Formula & Space group & Case & Method & Remark & Result \\
\hline
tetragonal ordered Hf$_{0.5}$Ti$_{0.5}$Zn & P4mm & with the lattice vectors of HfTiAg$_{2}$ & HSE06 & doubtful: differences from other cells or methods may come from unequal k-meshes, smearings or other settings & min. optical phonon freq. at Γ (imag. as negative) 108.0 cm-1 \\
rhombohedral ordered HfPtGe$_{0.5}$Sn$_{0.5}$ & R3m & - & PET-MAD-S 1.6 (machine-learned potential) & - & min. optical phonon freq. at Γ (imag. as negative) 64.91 cm-1 \\
monoclinic Ag$_{2}$ZnSiS$_{2}$TeSe & Cm & - & MACE-MPA-0 (machine-learned potential) & - & incompressibility 46 GPa \\
InGa2AlSbAs3 & Amm2 & - & r²SCAN & - & average distance between As and its 4 nearest neighbours 2.532 Å \\
cubic intermetallic Mg$_{2}$Sc & Fd$\bar{3}$m & - & PBEsol & - & calculated density 2.265 g/cm³; average nearest-neighbor distance ⟨d$_{NN}$⟩ 3.061 Å; cell length a 8.187 Å; average of the 16 shortest interatomic distances from the Sc site 3.432 Å \\
orthorhombic ordered Sr$_{0.5}$Ca$_{0.5}$PbO$_{3}$ & Pmc2$_{1}$ & - & r²SCAN & without LO-TO splitting & highest phonon wavenumber at q = 0 (without LO–TO splitting) 600 cm-1 \\
orthorhombic intermetallic Mg$_{2}$CdNi$_{3}$Zn$_{2}$ & Immm & - & SevenNet-0 (machine-learned potential) & - & formation energy -0.1 eV per atom \\
tetragonal Ba$_{2}$NbS$_{2}$Se$_{2}$ & I4/mmm & - & LDA & - & DOS near E$_{F}$ (about ±0.2 eV) 0.499 states/eV per atom \\
orthorhombic ordered Ta$_{0.5}$Nb$_{0.5}$Mo$_{3}$ & Amm2 & - & PBEsol & - & incompressibility 261 GPa \\
Ga3AlSbP3 & Pm & on the lattice of Ga3AlSbAs3 & HISS & - & theoretical E$_{g}$ (direct) 1.159 eV \\
LaPd4Zn & Cmmm & -3% biaxial strain in the (100) plane & HSE06 & - & theoretical electronic band gap 0.0 eV \\
B2 rhodium aluminide & - & - & PBEsol+DMFT & - & largest paramagnetic-state d-shell local moment at long times 0.009 Bohr magnetons; largest instantaneous d-shell moment m$_{inst}$ 1.120 Bohr magnetons; quasiparticle mass enhancement factor m*/m$_{b}$ 1.070 \\
tetragonal Rb$_{2}$NbSeBrCl$_{4}$ & I4mm & - & r2SCAN+D3(BJ)-ATM & - & ε$_{∞}$ (isotropic average) 3.543; mean long-wavelength refractive index 1.882 \\
orthorhombic Cs$_{2}$AuBr (cesium gold bromide) & Cmcm & - & PBEsol & - & formation energy -1.0 eV per atom \\
monoclinic BiSbAlS$_{4}$I & Cm & - & HSE06+D3(BJ) & without LO-TO splitting & highest phonon wavenumber at q = 0 (without LO–TO splitting) 394 cm-1 \\
hexagonal NbRuSi (niobium ruthenium silicide) & P$\bar{6}$m2 & +2% biaxial strain parallel to (10$\bar{1}$0) & PBEsol & - & min. optical phonon freq. at Γ (imag. as negative) 124.9 cm-1 \\